Simulation summary

Compound & Symmetry & Theory & Polycrystalline longitudinal sound velocity [km s⁻¹] & Transverse acoustic velocity v$_{T}$ in polycrystalline form [km s⁻¹] & θ$_{D}$ from the mean sound velocity [K] \\
\hline
orthorhombic Nb$_{3}$V$_{3}$C$_{4}$ & Amm2, orthorhombic & hybrid DFT (HSE06) & 8.087 & 4.525 & 681.7 \\
Al3BAs2P2 & Cm & PET-MAD-S 1.6 (machine-learned potential) & 6.990 & 4.154 & 510.3 \\